crystal	space group	case	theory	remark	result
orthorhombic AlAgSeS	No. 24	-	PET-OMat-S (machine-learned potential)	doubtful: the cell is unstable against strain in DFT	incompressibility 57 GPa
(100) tetragonal Y-Pt-Ag compound YPtAg$_{2}$ surface	No. 139	film 6.0 angstroms in thickness	r²SCAN+SOC	-	surface energy per unit area 1.5 J m-2
In2Te	C2/m	(100) surface, 12.5 Å film	mBEEF	-	E$_{vac}$ − E$_{F}$ 4.2 eV
(100) tetragonal hafnium nickel aluminum antimonide Hf$_{2}$Ni$_{2}$AlSb surface	No. 122	film 10.5 angstroms in thickness	EV93	-	E$_{vac}$ − E$_{F}$ 3.5 eV
RhPt2Ni2Al5	P4/mmm	-	PET-OMat-S (machine-learned potential)	-	formation enthalpy -0.8 eV per atom
cubic Nb-Ir-Cu-Al compound NbIrCuAl	No. 216	Sn$_\text{Al}$, on 1 of 8 sublattice sites	BEEF-vdW	-	ΔE$_{sub}$ 1.5 eV
monoclinic Ca$_{2}$LiNSe	No. 12	-	DFT (PBEsol)	doubtful: it relaxed to a cell whose proportions differ from the given one's by over 8%	mean atomic volume 18 Å^3/atom
cubic ordered TaW$_{0.5}$Mo$_{0.5}$	No. 216	Nb$_\text{Mo}$, on 1 of 8 sublattice sites	r²SCAN+SOC	-	ΔE$_{sub}$ 0.2 eV
hexagonal Ti$_{2}$N$_{2}$S	No. 194	-	DFT (PBEsol)	-	density of states N(E) averaged over approximately E$_{F}$ ± 0.4 eV 0.059 states/eV per atom
Au3Cu	Pm-3m	Co substituting for Au, 1 in 24	DFT (PBEsol)	-	ΔE$_{sub}$ 0.8 eV
Sc3NiAl3Si2	-	(10-10) film, about 11 Å thick (on the ordered crystal's own axes), with Mg for the outermost Sc	DFT (PBEsol)	-	⟨d$_{NN}$⟩ 2.570 Å; thickness d from the bottommost to the topmost atom 10.06 Å; minimum distance d$_{min}$ from a substitution site to any atom in the rest of the slab 2.641 Å
tetragonal Au-Zn-Ga compound AuZn$_{4}$Ga	No. 123	Ge$_\text{Ga}$, on 1 of 4 sublattice sites	WC	doubtful	ΔE$_{sub}$ 0.4 eV
Sr2Rh4AgSn3	P-4m2	neutral Sn vacancy (4-fold site), 30-atom cell	r2SCAN meta-GGA	-	avg. 1NN radial relaxation around the defect (+ outward, − inward) 0.136 Å; largest displacement magnitude among host-lattice atoms 0.143 Å
V7W6	R-3m	(10-11) surface, 8.4 Å film	HSE06 hybrid DFT	-	density of states N(E) averaged over approximately E$_{F}$ ± 0.2 eV 0.712 states/eV per atom
monoclinic gallium telluride Ga$_{2}$Te$_{5}$	No. 12	-	HSE06+D3(BJ)	-	effective mass of electrons 0.33 m₀
tetragonal VNbZrCaO$_{8}$	No. 119	-	BEEF-vdW	-	elastic constant C$_{44}$ 12.50 GPa; maximum zone-centre vibrational frequency of the computational cell 886.0 cm⁻¹; Voigt-Reuss-Hill Poisson ratio ν$_{VRH}$ 0.387; longitudinal wave velocity of the polycrystalline aggregate 6.456 km s⁻¹; S-wave velocity of the polycrystalline material 2.773 km s⁻¹; θ$_{D}$ from elastic constants 389.9 K